First-principles data

r2SCAN gives Mg3Pd7P4 (C2/m) a first-neighbor distance r(Pd–P) of 2.31 angstrom, a first-neighbor distance r(Mg–Pd) of 2.81 angstrom and a first-neighbor distance r(Mg–P) of 2.82 angstrom. r²SCAN+rVV10 predicts that Sn5GeTe7 (C2/m) has a Sn 5s partial density of states at the Fermi level per eV per Sn atom of 0.26, a Sn 5p partial density of states at the Fermi level per eV per Sn atom of 0.13, a Ge 4s partial density of states at the Fermi level per eV per Ge atom of 0.056, a Ge 4p partial density of states at the Fermi level per eV per Ge atom of 0.18, a Te 5s partial density of states at the Fermi level per eV per Te atom of 0.015 and a Te 5p partial density of states at the Fermi level per eV per Te atom of 0.49. r2SCAN gives tetragonal TiNiRhSn (I-4m2) an interband contribution to ε<sub>2</sub> at 3 eV of 22 and an interband contribution to ε<sub>2</sub> at 5 eV of 8.5. r2SCAN predicts that tetragonal Ti<sub>3</sub>VCo<sub>4</sub> (P4/mmm) has a total magnetic moment per atom of 0.60 μB per atom. r2SCAN predicts that monoclinic YbThGe<sub>2</sub>O<sub>7</sub> (C2) has a reflectance dip wavelength of 570 nm and a dip reflectivity R<sub>dip</sub> of 6 %. r2SCAN predicts that orthorhombic Sr<sub>2</sub>Au<sub>2</sub>Ge<sub>3</sub> (Cmcm) has a d<sub>NN</sub>(Ge–Ge) of 2.45 angstrom, a first-neighbor distance r(Au–Ge) of 2.63 angstrom and a first-neighbor distance r(Sr–Ge) of 3.18 angstrom. r²SCAN+rVV10 predicts that tetragonal NaAgPo (P4/nmm) has a total DOS at the Fermi energy calculated with SOC of 0.00 per eV per atom. r2SCAN predicts that orthorhombic Y<sub>3</sub>Zn<sub>8</sub> (Immm) has a volume-specific absorption cross-section σ<sub>abs</sub>/V of a small sphere in H₂O (400–700 nm) of 27 μm²/μm³ and a volume-specific absorption cross-section σ<sub>abs</sub>/V of a small sphere in H₂O (700–1350 nm) of 4.6 μm²/μm³. r2SCAN gives tetragonal SrPd<sub>2</sub>PtAs (P4/nmm) (remark: metallic, and in good metals electrons carry most of the heat) a Pugh's ductility index (B/G) of 2.67, a speed of sound (longitudinal) of 4.11 km s⁻¹, a transverse speed of sound of 2.06 km s⁻¹, an average sound velocity of 2.31 km s⁻¹, a Debye temperature of 255 K and a minimum lattice thermal conductivity of 0.63 W m⁻¹ K⁻¹. r2SCAN gives orthorhombic MoRh<sub>2</sub>Cu (Pmmn) an EFG tensor eigenvalue V<sub>zz</sub> for Cu of 1.63 ×10²¹ V/m², an asymmetry parameter of the electric field gradient at Cu of 0.31, an unsigned quadrupole coupling constant (QCC) of Cu of 8.67 MHz and a highest-frequency Cu NQR line of 4.41 MHz. r2SCAN gives Ca2CuGe3 (Fmmm) a V/N of 21.4 Å^3/atom. r2SCAN predicts that rhombohedral Sc<sub>4</sub>MgIr<sub>2</sub>Cu (R-3m) has a reflectance dip wavelength of 470 nm and a dip reflectivity R<sub>dip</sub> of 37 %.